Calculated properties

formula & space group & functional & volume [Å³ per atom] \\
\hline
LiAgI2 & I4_1/amd & r2SCAN+rVV10 & 27.5 \\
YThS2 & R-3m & r2SCAN meta-GGA & 22.3 \\